First-principles data

CoPtPdCu (space group F-43m) / r²SCAN / max. atomic spin moment ms: 2.310 Bohr magnetons